Calculated properties

| crystal | system | method | d_min(Co-W) [angstrom] | net Bader charge of the Co solute atom [e] | extra boundary-normal displacement of the grains compared with the clean boundary (positive = expansion) [angstrom] |
|---|---|---|---|---|---|
| Co at the Σ7 (321)[-111] symmetric tilt grain boundary in bcc W | substituting for W, 1.06 solute atoms per nm² | r2SCAN | 2.49 | -0.41 | -0.06 |